First-principles data

When the reaction F* + H* → HF(g) (recombinative desorption) at two bonded surface atoms (Ge-F and Sn-H) on Ge(110) surface with all other surface sites capped by H (1.36 nm² surface cell) is calculated with HSE06-D3(BJ)//r²SCAN+rVV10 with a ωB97M-V cluster correction (remark: not checked against measurements), the reaction energy (to the separated products) is 1.43 eV, the reaction energy (to the adsorbed products, before desorption) is 1.08 eV and the desorption energy of the gaseous product is 0.35 eV. We ran PBEsol ΔSCF on r²SCAN+rVV10 geometries on a surface Hf atom (bonded to 5 O and F, and to C of the adsorbate; 3.3 Å below the adsorbate-free surface's top heavy atom) beside intact adsorbed InMe3 on amorphous HfO2 with 6.7 F atoms/nm² (surface coverage 0.84 nm⁻²) (remark: its lab check passed, but had no case like this; one small patch, and a learned potential made the glass; the surface is metastable, as it has a lower form; less sure for a transition metal in a compound) and found that its core-level Hf 4f7/2 binding-energy shift (relative to the substrate's own line) is 0.67 eV. We ran DFT-LDA on wurtzite ZnS alloyed with Cd at 16.7% of the cation sites (zero stress, one Zn40Cd8S48 special quasirandom structure (SQS), single-domain) (remark: not checked against measurements) and found that its piezoelectric constant d33 is 2.9 pm/V, its piezoelectric constant d31 is -1.8 pm/V, its piezoelectric constant d15 is -4.7 pm/V and its piezoelectric constant d33,f of a clamped film (along c) is 1.66 pm/V. We ran DFT (r2SCAN) on P on W's site in amorphous W36Si14N50 (mean over sites) (remark: a learned potential made the glass) and found that its Bader charge of P is 0.15 e, its Bader volume of P is 15.2 Å³, its magnetic moment of P is 0 μB and its distance from P to its nearest atom is 1.87 Å. When the Cl dopant at the O site of amorphous In-Zn-O with cation ratio In:Zn = 1:3 (O site originally coordinated by three In (2.08, 2.11, 2.35 Å) and one Zn (2.15 Å)) is calculated with hybrid DFT (HSE06) (remark: a learned potential made the glass; not checked against measurements; one site in one model; includes a lasting rearrangement of the glass), the reaction energy of filling the O vacancy (negative if favourable) (from ½Cl2, charge 0 when empty and +1 when filled, Fermi level at the conduction band minimum) is -1.26 eV and the reaction energy of filling the O vacancy (negative if favourable) (from ½Cl2, charge +2 when empty and +1 when filled, Fermi level at the conduction band minimum) is -0.76 eV. When the band of the O-H stretch of weakly hydrogen-bonded OH bonded to Si (2 modes per cell) at the reacting site before the step O-H* + O-MoOCl3* → (O)2MoOCl2* + HCl (earlier: MoOCl4 binds at O-H and loses Cl as HCl) on amorphous SiO2 with 4.1 OH per nm² (1.5 nm² cell) is calculated with r²SCAN+rVV10 (remark: such values missed their lab check in r2SCAN+rVV10; one small patch, and a learned potential made the glass), the harmonic wavenumber of the band's lowest mode is 3736 cm-1 and the harmonic wavenumber of the band's highest mode is 3746 cm-1. When gaseous SiMe(OH) (name: hydroxo(methyl)silicon) is calculated with binary-encounter-Bethe (BEB) theory on G0W0 levels//ωB97X-D3(BJ) (remark: this method missed its lab check), the peak total electron-impact ionization cross section is 8.77 Å². We ran optB88-vdW//rev-vdW-DF2 on the reaction Ir(cyclo[CCHCHCHCH])* → Ir* + cyclo[CCHCHCHCH]* on Al/Ir-terminated IrAl(110) precovered with 4.9 AlCl per nm² (1.02 nm² cell) (remark: this method puts whole depositions too far uphill; the layer rearranges into a higher form than its reference, and a lower one may exist; an adsorbed state may be short-lived) and found that its reaction energy (each species adsorbed separately) is 0.84 eV. When Be_C–Ge_C in diamond (carbon) (charge -1, spin 1/2, about C3v symmetry, nucleus: C with 4 C at 1.52 to 1.56 Å, 2.67 Å from the atom with the most spin, mean of 3 alike) is calculated with hybrid DFT (HSE06), the principal ¹³C hyperfine value (smallest in size) is 7.80 MHz, the principal ¹³C hyperfine value (middle in size) is 7.92 MHz, the principal ¹³C hyperfine value (largest in size) is 13.2 MHz and the core-polarization part of the isotropic ¹³C hyperfine coupling is -1.53 MHz. We ran RPBE + harmonic transition-state theory on rescaled r²SCAN geometries and vibrations on S_i diffusion in tetragonal titanium aluminum nitride TiAlN2 [#141] (stable site: S in place of N, N pushed out, slowest path, the [001] direction) (remark: not checked against measurements; the small cell strains the interstitial, raising its energy; the small cell strains the saddle, raising its energy; one saddle of the network is mostly a move of host atoms, with an assumed prefactor; a lower path may have been missed; most of the impurity would be trapped at vacancies, so a measured diffusivity would be lower) and found that its log10 of the diffusivity in m²/s (100 °C) is -52.6, its log10 of the diffusivity in m²/s (400 °C) is -32.0, its log10 of the diffusivity in m²/s (800 °C) is -22.5, its activation energy of diffusion (Arrhenius slope at 400 °C) is 3.41 eV and its log10 of the diffusion prefactor D0 in m²/s (400 °C) is -6.4. When the Lu + Re system (two neutral atoms in free space) (lowest-energy electronic solution found, interaction potential in units of the bare nucleus–nucleus Coulomb energy) is calculated with scalar-relativistic r²SCAN (remark: not checked against measurements), the screening function (0.9 Å apart) is 0.00511 and the screening function (1 Å apart) is 0.00333. We ran DFT (r2SCAN) on V at the [1-210](10-12) STGB in hcp Ru (tilt axis [1-210], boundary plane (10-12)) (areal solute density 1/0.69 nm⁻²) (remark: this method missed its lab check) and found that its segregation energy from a substitutional site in bulk Ru (negative if bound) (most stable site) is -0.42 eV. When a free-standing (110) slab, 4.06 nm thick, of cubic Sc-Al compound ScAl [#221] (17-layer slab at 300 K, current in the [1-10] direction) is calculated with DFT (r2SCAN) (remark: not checked against measurements), the ballistic conductance per width (Fermi level shifted by -0.2 eV) is 19.2 G₀/nm, the ballistic conductance per width (Fermi level shifted by -0.1 eV) is 18.7 G₀/nm, the ballistic conductance per width (Fermi level shifted by +0.1 eV) is 18.9 G₀/nm and the ballistic conductance per width (Fermi level shifted by +0.2 eV) is 20.7 G₀/nm. We ran DD-PBE0 on HSE06 geometries on Pt_Si–Te_Si in Si (silicon) (charge +1, spin 1/2, about Cs symmetry, nucleus: Si with 4 Si at 2.35 to 2.37 Å, 3.88 Å from the atom with the most spin, mean of 2 alike) and found that its net spin on the atom (in its Voronoi cell) is 0.042 electrons. When near-interfacial V_O defect with one N atom added, a-Al2O3 on a-InGaZn4O7 (0.7 Å into the a-Al2O3 from interface 1) is calculated with hybrid DFT (HSE06) (remark: one site in one model; this method missed its lab check), the transition level above valence band of amorphous InGaZn4O7 (0/-1) is 2.23 eV. We ran DD-PBE0 on HSE06 geometries on Li on Ga's site next to Sn on Ga's site in wurtzite GaN [P63mc] (charge 0, spin 1/2, about C1 symmetry) and found that its net spin on all the Ga atoms is -0.01 electrons, its net spin on all the Li atoms is 0.02 electrons, its net spin on all the N atoms is 0.99 electrons and its net spin on all the Sn atoms is 0.00 electrons. When the gas-phase dissociative electron attachment e⁻ + Pt(CO)3(NMe3) → Pt(CO)2(NMe3)⁻ (as loosely held pieces) + CO is calculated with B2GP-PLYP-D3(BJ)//ωB97X-D3(BJ) (remark: not checked against measurements), the thermochemical threshold energy at 0 K is 0.40 eV. When the reaction MoO2(acac)2* → MoO2(acac)* + acac* on Mo(110) precovered with 24.0 B per nm² (1.75 nm² cell, acac: acetylacetonate) is calculated with rev-vdW-DF2 (remark: this method missed its lab check on clean surfaces' barriers; the search may have missed a lower arrangement of the layer; the saddle is mainly another motion than the bond's breaking), the energy of the transition state relative to the gas-phase reactant is -1.76 eV. When Mg diffusion along the coincidence interface of Cu(111) with two sheets of graphene (commensurate 12:13 surface cells, θ = 16.1°, ε(graphene) = -1.5%, -1.5%) is calculated with RPBE+D4 (remark: the same calculation in r2SCAN missed its lab check; an idealized interface; its electronic state is unsure; its dispersion energy is unsure), the segregation energy from its most stable site in bulk Cu (negative if bound) is -1.08 eV. We ran rev-vdW-DF2//r²SCAN+rVV10 on the etch reaction 1/2 Al2O3(s) + 3 HCl(g) + 2 NMe3(g) → AlCl3(NMe3)2(g) + 1.5 H2O(g) of Al2O3 (bulk) [R-3c] (remark: only r2SCAN+rVV10 has a lab check's verdict) and found that its overall reaction energy per atom removed is -1.09 eV. When the reaction Ni(CH2CHCH2)(Cp)* → Ni(CH2CHCH)(Cp)* + H* on Ni/Si-terminated NiSi(111) precovered with 1.9 (Cp) per nm² (surface cell area 1.54 nm²) is calculated with harmonic transition-state theory on r²SCAN+rVV10//rev-vdW-DF2 (remark: the same calculation in rev-vdW-DF2 missed its lab check on clean surfaces' barriers; may be too fast, as any rise to the separated fragments isn't counted), the log10 of the forward rate constant in s⁻¹ (200 °C) is 5.5, the log10 of the forward rate constant in s⁻¹ (300 °C) is 6.8, the log10 of the forward rate constant in s⁻¹ (400 °C) is 7.7 and the log10 of the reaction probability per collision from the gas (300 °C, if the layer doesn't block it) is 0.0. We ran B3LYP-D4/C-PCM with no outer waters on aqueous [Ge(C2H4NO2)2(OH)3]⁻ (octahedral, singlet, ligand bound by 2 amine N and 1 carboxyl O; ligand, in any protonation state: glycinate) and found that its highest harmonic wavenumber is 3804 cm-1. When a Ga atom (bonded to 4 O; 3.80 Å from the defect) at an O vacancy holding one H (charge -1; as H on metal; the missing O was bonded to 1 In, 1 Ga and 1 Zn; nearest metals Ga at 1.7 Å, In at 2.0 Å, Zn at 2.2 Å, Ga at 3.2 Å and Ga at 3.7 Å) in amorphous InGaZnO_x (In/Ga/Zn molar ratio 1/4/1) is calculated with DFT (r2SCAN) (remark: not checked against measurements; a learned potential made the glass; metals trap two of the electrons, and in HSE06 such forms are almost never as stable as charge +1; without the cell's charged background, about 0.2 eV higher per unit of positive charge; with the core hole its sign may differ), the initial-state Ga 1s binding-energy shift (relative to its element's mean in the defect-free film) is -0.18 eV and the initial-state Ga 1s binding-energy shift (relative to the same atom without the defect) is -0.16 eV. When the reaction C=C + NH3 → C(NH2)-CH of one molecule with one C=C bond in amorphous hydrogenated carbon (a-C:H) containing 36 at.% hydrogen (C96H54 model) (at one 1.35 Å bond picked as typical, with the attacked C bonded to 3 C, and the double bond's other C to 1 H and 2 C at angles of 120° and 124° to the bond) is calculated with rev-vdW-DF2 on r²SCAN+rVV10 geometries (remark: not checked against measurements; the glass is a bond-switching model), the energy of the molecule beside the bond before it reacts (relative to the free gas and the empty glass) is -0.44 eV.